First-principles data

the reaction Ru(acac)3* → Ru(CH3C(O)CHC(CH2)O)(acac)2* + H* on Ru(0001) precovered with 5.0 CH3 per nm², 1.59 nm² cell, acac: acetylacetonate | harmonic transition-state theory on optB88-vdW//rev-vdW-DF2 (remark: the same calculation in rev-vdW-DF2 missed its lab check on clean surfaces' barriers; may be too fast, as any rise to the separated fragments isn't counted) | lg(k_fwd/s⁻¹) at 200 °C 11.4 | lg(k_fwd/s⁻¹) at 300 °C 11.7 | lg(k_fwd/s⁻¹) at 400 °C 11.9
the reaction NiCp(NO)* → Ni(NO)* + (Cp)* on Ni/Si-terminated NiSi(010) (axes b < a < c) | harmonic transition-state theory on RPBE//rev-vdW-DF2 (remark: no saddle, and the path may rise further) | lg(k_fwd/s⁻¹) at 200 °C 3.3 | lg(k_fwd/s⁻¹) at 300 °C 5.0 | lg(k_fwd/s⁻¹) at 400 °C 6.2 | log10(k_rev/s⁻¹) at 300 °C, per site at unit coverages 4.9 | log10 of the reactive sticking coefficient at 300 °C -1.2
reaction Cu(CF3C(O)CC(CF3)O)(vtms)* → Cu(vtms)* + CF3C(O)CC(CF3)O* on Al/Cu-terminated θ-CuAl2(101), vtms: vinyltrimethylsilane, SiC5H12 | harmonic transition-state theory on RPBE//rev-vdW-DF2 (remark: a bond is so stretched that an adsorbate may be little more than its pieces; the saddle has no imaginary mode on a rigid slab) | lg(k_fwd/s⁻¹) at 200 °C 11.5 | lg(k_fwd/s⁻¹) at 300 °C 11.6 | lg(k_fwd/s⁻¹) at 400 °C 11.7
COH(ads) → CO(ads) + H(ads) on Al-terminated NiAl(100) | harmonic transition-state theory on rev-vdW-DF2 (remark: this method missed its lab check on barriers; only an estimate, as no saddle converged) | lg(k_fwd/s⁻¹) at 200 °C 5.9 | lg(k_fwd/s⁻¹) at 300 °C 7.0 | lg(k_fwd/s⁻¹) at 400 °C 7.7 | log10(k_rev/s⁻¹) at 300 °C, per site at unit coverages -4.5
the reaction Ir(C2H4)2(Cp)* → Ir(C2H4)2* + (Cp)* on Ir(111) precovered with 3.7 NH per nm², 1.61 nm² cell | harmonic transition-state theory on rev-vdW-DF2 (remark: this method missed its lab check on clean surfaces' barriers; the layer has a lower arrangement that the search missed; the search may have missed a lower arrangement of the layer; a lower path, on which other bonds change too, may exist; the saddle is mainly another motion than the bond's breaking; may be too fast, as any rise to the separated fragments isn't counted) | lg(k_fwd/s⁻¹) at 200 °C -4.1 | lg(k_fwd/s⁻¹) at 300 °C -1.2 | lg(k_fwd/s⁻¹) at 400 °C 0.9 | log10 of the reactive sticking probability at 300 °C, assuming no blocking by the layer -11.1
reaction HCOOH* → HCO* + OH* on Rh(111) precovered with 2.5 Me-amd per nm², 1.57 nm² cell, Me-amd: N,N'-dimethylacetamidinate | harmonic transition-state theory on RPBE//rev-vdW-DF2 (remark: the barrier may be too high, as the path starts above the reactants' lowest state) | lg(k_fwd/s⁻¹) at 200 °C -1.0 | lg(k_fwd/s⁻¹) at 300 °C 1.1 | lg(k_fwd/s⁻¹) at 400 °C 2.6 | log10(k_rev/s⁻¹) at 300 °C, per site at unit coverages 6.7
dissociation of adsorbed HCOOH to adsorbed HCO and OH on the Mo(110) surface with PF₃ preadsorbed at a coverage of 3.6 nm⁻², A = 1.12 nm² | harmonic transition-state theory on RPBE//rev-vdW-DF2 | lg(k_fwd/s⁻¹) at 200 °C 11.8 | lg(k_fwd/s⁻¹) at 300 °C 12.1 | lg(k_fwd/s⁻¹) at 400 °C 12.3 | log10(k_rev/s⁻¹) at 300 °C, per site at unit coverages -3.7
reaction Co(EtCp)2* → Co(EtCp)* + (EtCp)* on Si-terminated CoSi2(111) precovered with 2.7 N(CH3)2 per nm², A = 1.49 nm² | harmonic transition-state theory on r2SCAN+rVV10//rev-vdW-DF2 (remark: the same calculation in rev-vdW-DF2 missed its lab check on clean surfaces' barriers; may be too fast, as any rise to the separated fragments isn't counted) | lg(k_fwd/s⁻¹) at 200 °C -13.5 | lg(k_fwd/s⁻¹) at 300 °C -9.1 | lg(k_fwd/s⁻¹) at 400 °C -5.9 | log10 of the reactive sticking probability at 300 °C, assuming no blocking by the layer -15.9
the reaction Si3H8* → SiH3SiH2* + SiH3* on Si-terminated C54-TiSi2(111) precovered with 3.7 N(CH3)2 per nm², 1.36 nm² cell | harmonic transition-state theory on r2SCAN+rVV10//rev-vdW-DF2 (remark: the same calculation in rev-vdW-DF2 missed its lab check on clean surfaces' barriers; an adsorbed state may be short-lived; it may split as it lands; the layer rearranges into a higher form than its reference, and a lower one may exist; a lower path, on which other bonds change too, may exist) | lg(k_fwd/s⁻¹) at 200 °C -5.0 | lg(k_fwd/s⁻¹) at 300 °C -2.4 | lg(k_fwd/s⁻¹) at 400 °C -0.6
the reaction Mo(NH3)Cl3* → Mo(HCl)(NH2)Cl2* on Mo/N-terminated β-Mo2N(001) | harmonic transition-state theory on RPBE//rev-vdW-DF2 (remark: the barrier may be far too high, as the path may not begin at the reactant's lowest pose; only an estimate, as no saddle converged) | lg(k_fwd/s⁻¹) at 200 °C -3.1 | lg(k_fwd/s⁻¹) at 300 °C -0.3 | lg(k_fwd/s⁻¹) at 400 °C 1.6 | decadic logarithm of the backward rate coefficient in s⁻¹ at 300 °C 9.5
reaction Mo(N(CH3)2)4* → Mo(N(CH3)2)3* + N(CH3)2* on Si-terminated tetragonal MoSi2(112) precovered with 19.4 Mo per nm², A = 1.65 nm² | harmonic transition-state theory on optB88-vdW//rev-vdW-DF2 (remark: the same calculation in rev-vdW-DF2 missed its lab check on clean surfaces' barriers; may be too fast, as any rise to the separated fragments isn't counted) | lg(k_fwd/s⁻¹) at 200 °C 10.0 | lg(k_fwd/s⁻¹) at 300 °C 10.5 | lg(k_fwd/s⁻¹) at 400 °C 10.8 | log10 of the reactive sticking coefficient at 300 °C 0.0
CHCOH(a) → CHCO(a) + H(a) on RuAl(110)-Al/Ru | harmonic transition-state theory on r2SCAN+rVV10//rev-vdW-DF2 (remark: the same calculation in rev-vdW-DF2 missed its lab check on barriers; the slab's lower magnetic state isn't used) | lg(k_fwd/s⁻¹) at 200 °C 4.5 | lg(k_fwd/s⁻¹) at 300 °C 6.1 | lg(k_fwd/s⁻¹) at 400 °C 7.2 | log10(k_rev/s⁻¹) at 300 °C, per site at unit coverages 0.5 | log10 of the reactive sticking coefficient at 300 °C 0.0